Calculated properties

Compound; System; Theory; Remark; Result
rearranged fluorinated (101̄0)-oriented wurtzite ZnO surface with F, after adsorption of 1.5 × 10¹⁴ HF molecules/cm²; removal of one surface atom as ZnF2(g), 1.34 nm² slab cell; HSE06//r2SCAN+rVV10; "not checked against measurements; a rebuilt layer, which a real surface needn't reach; an upper bound"; energy cost of removal at the easiest site found, with any ligands abstracted from the surface 2.27 eV
gaseous AlF3(NMe3); -; PBE0-D3(BJ); -; "total dipole moment 6.29 D; HOMO level -9.49 eV; calculated HOMO–LUMO gap 8.97 eV; ZPE 346.7 kJ mol⁻¹; standard absolute molar entropy, 298 K 401 J/(mol K); calculated harmonic wavenumber of the strongest IR absorption band 864 cm^-1"